[r2SCAN+U and HSE06] Mn3Ta2O8 (I41/a): high-frequency dielectric constant = 4.44, ionic dielectric constant = 61.1, index of refraction (n) = 2.11, birefringence δ = 0.021, reflectivity below the band gap = 0.127, optical polarizability = 19.9 Å³ per formula unit
[DFT (r2SCAN)] ordered Mg0.5Zn0.5O (I-42d) (remark: signs depend on the cell's orientation): purely electronic Pockels coefficient r63 = 1.04 pm/V, purely electronic Pockels coefficient r41 = 1.02 pm/V
[DFT (r2SCAN)] Mo2DyCsO8 (P2/c), at 600 K: phononic part of the thermal conductivity = 0.83 W/mK, lattice thermal conductivity κl in the absence of isotopic disorder = 0.83 W/mK, κ_lat (grain size 100 nm) = 0.82 W/mK, lattice thermal diffusivity αL = 0.35 mm²/s, CV/V = 2.35 MJ/(m³ K), anharmonic phonon linewidth as a percentage of phonon frequency (weighted by heat capacity) = 7.7
[DFT (r2SCAN)] KSrPO4 (Pnma) (remark: has imaginary modes; without LO-TO splitting): highest phonon wavenumber at q = 0 (without LO–TO splitting) = 1086 cm⁻¹
[r2SCAN+rVV10 and r2SCAN] 1T-zirconium disulfide (P-3m1): vibrational frequency with the highest IR intensity = 163 cm⁻¹, integrated IR intensity (strongest peak) = 2360 km/mol, total integrated IR intensity = 2461 km/mol, highest LO frequency of the IR-active modes = 350 cm⁻¹
[r2SCAN+U and HSE06] MnP2O7 (P-1): highest LO frequency of the IR-active modes = 1238 cm⁻¹
[DFT (r2SCAN)] Ca3SiO5 (P63mc): root-mean-square displacement of Ca along one axis at 0 K = 0.046 angstrom, root-mean-square displacement of Si along one axis at 0 K = 0.042 angstrom, root-mean-square displacement of O along one axis at 0 K = 0.059 angstrom
[DFT (r2SCAN)] La2PN (P2/c): root-mean-square displacement of nitrogen atoms along a at 298 K = 0.109 angstrom, b-axis RMS displacement of N at 298 K = 0.111 angstrom, rms displacement of N along c at 298 K = 0.096 angstrom